DFT results

Compound, Symmetry, System, Functional, Remark, Result
C4 Nb4 Ti1(001) surface, I4/m, 8.9 Å film, r2SCAN+SOC, -, work function 3.7 eV
ordered LiBa0.5Ca0.5P(11-20) surface, P-3m1, 11.0 Å film, LDA, doubtful: it includes the strain energy of another functional's geometry, surface energy 0.8 J/m²
Ir2 Y5, -, "(001) slab, about 7 Å thick, with Co for the outermost Ir", r2SCAN, -, work function 3.1 eV
ordered PbSe0.375S0.625, P2/m, -, PBEsol, -, volume 27 Å³ per atom
Ag1 Al1 Sr2(010) surface, P2_1/m, 9.3 Å film, r2SCAN+SOC, -, density of states within about 0.2 eV of the Fermi level 0.743 states/eV per atom
Hf6CrSn2, P-62m, -, PBEsol+DMFT, -, calculated band gap 0.0 eV
Si2 V1, I4/mmm, -, r2SCAN, -, lattice constant a 3.120 Å; lattice constant c 7.739 Å
Ca3Y3AgS8, R-3m, "neutral S vacancy (6-fold site), 30-atom cell", RS-DDH, -, calculated widest gap near the Fermi level 1.511 eV; calculated gap between filled and empty levels 1.511 eV